Computed values

When calcium tin selenide (CaSn3Se4) in Pm-3m, #221 is calculated with r2SCAN+rVV10, the bulk modulus is 55 GPa. We ran r2SCAN+rVV10 on Mg2Al2Se5 in P-3m1 and found that its bulk modulus is 40 GPa. When AlGeSe in P2/m, #10 is calculated with r2SCAN+rVV10, the bulk modulus is 37 GPa. When Ca2FeCu2ZnAs4 in P3m1 is calculated with r²SCAN, the bulk modulus is 69 GPa. We ran r2SCAN+U on titanium vanadium oxide (TiVO4) in C2/m, #12 and found that its bulk modulus is 177 GPa. We ran r²SCAN on pyrochlore Ca2Ru2O7 and found that its bulk modulus is 168 GPa. When cesium silver fluoride (CsAg2F6) in P4/m, #83 is calculated with r²SCAN, the bulk modulus is 41 GPa. We ran r²SCAN on intermetallic Hf2Ti3Co8In3 in Pm-3m, #221 and found that its bulk modulus is 151 GPa. We ran r2SCAN+U+rVV10 on MnFe3In4O12 in Pmma and found that its bulk modulus is 191 GPa. When calcium copper zinc oxide (CaCu2ZnO4) in P42/mmc, #131 is calculated with r²SCAN, the bulk modulus is 160 GPa. We ran r²SCAN on Sc4Pt7Ge6 in Im-3m and found that its bulk modulus is 157 GPa. When calcium niobium oxynitride in Pmc21, #26 is calculated with r²SCAN, the bulk modulus is 147 GPa. We ran GGA-PBEsol on intermetallic Nb3Mn in Pm-3n, #223 and found that its bulk modulus is 169 GPa. When sodium lithium mercury oxide (NaLiHgO2) in P4/nmm, #129 is calculated with r²SCAN, the bulk modulus is 52 GPa. When intermetallic Cr4Co4Ga3 in I4/mmm, #139 is calculated with r²SCAN, the bulk modulus is 159 GPa. When iron zirconium oxide (Fe5ZrO8) in R3m, #160 is calculated with r²SCAN, the bulk modulus is 178 GPa.